| crystal | symmetry | system | functional | remark | result |
|---|---|---|---|---|---|
| HfNaS2 | P6_3/mmc, hexagonal | - | r2SCAN, from the Fermi surface | - | r2SCAN mean plasma frequency ωp 1.40 eV |
| Al2SiCN2 | Cmc2_1, orthorhombic | - | r2SCAN meta-GGA | - | heat of formation -1.1 eV atom⁻¹ |
| LiAlSi | F-43m | (111) surface | r2SCAN meta-GGA | may be polar | E_surf 1.0 J m⁻² |
| W2TeSeS2 | Cm, monoclinic | - | r2SCAN+rVV10 | - | bulk elastic modulus 49 GPa |
| Cu3SrO4 | Pm-3n, cubic | - | r2SCAN meta-GGA | - | modulus of elasticity in shear 78 GPa; Young's modulus of elasticity 200 GPa |
| Ti4Li3O8 | R-3m, rhombohedral | - | r2SCAN meta-GGA | - | atomic volume 10 A^3/atom |
| FeB-type hafnium monosilicide | - | - | r2SCAN meta-GGA | - | modulus of elasticity in shear 103 GPa; Young's modulus of elasticity 255 GPa |
| yttrium oxytungstate | P2_12_12_1, orthorhombic | - | r2SCAN meta-GGA | - | maximum directional lattice thermal conductivity at 300 K from the Boltzmann transport equation with r2SCAN 3.39 W/m·K; ratio of lattice thermal conductivity to coefficient of linear thermal expansion at 300 K (r2SCAN) 0.50 MW/m |
| TaEu2PrO6 | P2_1/c, monoclinic | - | hybrid HSE06, Reuss's bound at 300 K | - | Reuss bulk modulus BR at 300 K (HSE06) 133.0 GPa |
| Nb2InO4F2 | I4_1/amd, tetragonal | - | r2SCAN meta-GGA | - | total magnetic moment per atom 0.1 μ_B/atom |
| iron orthovanadate-I | - | - | Boltzmann equation in r2SCAN+U | without scattering by spins | r2SCAN+U Boltzmann-transport phonon thermal conductivity anisotropy factor (highest/lowest direction) at T = 300 K 1.16; lowest directional κL at 300 K (r2SCAN+U, phonon BTE) 3.21 W/m·K; average lattice thermal conductivity at 300 K (r2SCAN+U) 3.50 W/m·K |
| Sr4GeSiB4O14 | P-4, tetragonal | - | r2SCAN meta-GGA | - | atomic volume 11 A^3/atom |
| SiTeSe | P2_1/c, monoclinic | - | HSE06 hybrid DFT | - | calculated minimum direct energy gap 2.20 eV |
| IrMn7O16 | Cmmm, orthorhombic | - | r2SCAN+U | the magnetic order is undecided | maximum on-site magnetic moment 2.76 μ_B; magnetization 0.71 T; magnitude of the spin polarization at the Fermi level 92 %; E(lowest non-FM order) − E(FM) -4 meV per magnetic atom |
| Cs5NiO4 | P21/c | temperature: 300 | r2SCAN+U | - | 4-phonon to total scattering rate ratio τ_4ph⁻¹/τ_tot⁻¹ for heat-carrying modes (phonon BTE, r2SCAN+U, 300 K) 13.5 %; phonon mean free path at 50% cumulative lattice thermal conductivity at 300 K (BTE, r2SCAN+U) 3.8 nm |
| 3R-copper aluminum dioxide | - | temperature: 300, grain: 20, mass of: Al, mass: 45.0 | Boltzmann equation in r2SCAN+U, with Al's mass set to 45 | - | mean LTC at 300 K and 20 nm grain size from BTE calculations in r2SCAN with a Hubbard U correction after changing one element's atomic mass 13.98 W/m·K |
| AlGaP2 | P-4m2, tetragonal | - | r2SCAN meta-GGA | - | atomic volume 20 A^3/atom |
| Zn10Si9As4P12Te4 | I-4 | - | r2SCANh | - | heat of formation -0.4 eV atom⁻¹ |
| CdMgBaAs2 | Cmme, orthorhombic | - | HSE06+D3 | - | calculated band-gap energy 0.6 eV |
| Hf5MgN6 (10-1) surface | C2/m, monoclinic | - | r2SCAN meta-GGA | - | E_surf 1.6 J m⁻² |
| CaCo5O10 | P-1 | - | r2SCAN+U | - | phonon mean free path at 50% cumulative lattice thermal conductivity at 300 K (BTE, r2SCAN+U) 41.6 nm; 4-phonon to total scattering rate ratio τ_4ph⁻¹/τ_tot⁻¹ for heat-carrying modes (phonon BTE, r2SCAN+U, 300 K) 4.1 % |
| Bi2As | Imma, orthorhombic | - | r2SCAN+rVV10 | - | atomic volume 32 A^3/atom |
| SiS2F12 | Pnnm, orthorhombic | - | r2SCAN+rVV10 | - | atomic volume 13 A^3/atom |
| CrNdS3 | Pnma, orthorhombic | - | r2SCAN meta-GGA | - | heat of formation -1.7 eV atom⁻¹ |
| IrKAs | P4/nmm, tetragonal | - | r2SCAN meta-GGA | - | density ρ 5.91 g/cm3; energy relative to competing phases 13 meV/atom; cohesive energy (E_coh) 4.08 eV atom⁻¹; electronic DOS g(EF) 0.51 per eV per atom |
| GaSiSb | P41212 | (102) surface | r2SCAN meta-GGA | may be polar | E_surf 0.8 J m⁻² |
| ZnSeS2 | Ama2, orthorhombic | - | r2SCAN meta-GGA | - | bulk elastic modulus 41 GPa |
| Ag2Ni3Te2O9 | P1, triclinic | - | r2SCAN+U | - | total magnetic moment per atom 0.0 μ_B/atom |
| Pb2Se5 (301) surface | P2_12_12, orthorhombic | - | r2SCAN+rVV10 | - | E_surf 0.4 J m⁻² |
| TaSn3Zn4N8 | Cm, monoclinic | wavelength: 633, thickness: 10 | r2SCAN meta-GGA | - | minimum plasma energy over polarizations 1.33 eV; ratio of the two largest principal plasma energies (smaller/larger) 0.77; energy width ΔE of the transparent range above the lowest plasmon resonance 0.00 eV; reflectance at 633 nm 14 %; negative of the ratio of the real to the imaginary part of the permittivity at 633 nm 0.00; color coordinate L* 46 |
| terbium diantimonide | Cmce, orthorhombic | - | r2SCAN+rVV10 | - | bulk elastic modulus 67 GPa |
| Ba3InAsP2 | Cmce | gap: HSE06, wavelength: 589, thickness: 50 | an independent-particle absorption spectrum (r2SCAN, shifted to HSE06's gap) | - | calculated energy of the absorption threshold above the fundamental gap 0.20 eV; index of refraction at 589 nm 3.46; birefringence (λ = 589 nm) 0.223 |